Computed values

crystal, system, functional, remark, E(separated products) − E(separated reactants) [eV], "energy of the adsorbed products relative to the separated reactants, before desorption [eV]", product desorption energy [eV]
"hydroxylated rutile SnO2(110), with 4.7 terminal OH and 4.7 bridging OH per nm²", "reaction O-H* + InCp → O-In* + CpH (first ligand exchange), 1.29 nm² cell", rev-vdW-DF2//r2SCAN+rVV10, not checked against measurements; sensitive to the slab's thickness, -0.39, -0.79, 0.40